{"formula": "SiO2(101) (α-cristobalite, 4.9 single silanols/nm²)", "case": "band of the O-H stretch of weakly hydrogen-bonded OH bonded to Si (2 modes per cell) at the reacting site before the step O-HfCl3* + HCOOH → O-HfCl2(O2CH)* + HCl (earlier: HfCl4 binds at O-H and loses Cl as HCl), A_cell = 1.6 nm²", "xc": "rev-vdW-DF2", "remark": "not checked against measurements", "per-cell infrared absorption intensity for light polarized normal to the surface [km/mol]": 77}
{"formula": "o-hafnium oxide", "sg": "Pca2_1", "case": "substitutional Y impurity at the Hf site, charge 0, spin 1/2, about C1 symmetry, nucleus: O with 3 Hf at 2.13 to 2.25 Å and 1 O at 2.34 Å, with the most spin", "xc": "r2SCAN on HSE06 geometries", "remark": "a lower, rearranged state exists; the defect's images may have set the spin's place; the electron may be partly the host's own; in a test radical the isotropic part was over 25% off the all-electron value", "isotropic ¹⁷O hyperfine constant A_iso [MHz]": -76.2, "anisotropic part b of the ¹⁷O hyperfine interaction (A∥ = a_iso + 2b) [MHz]": -81.6}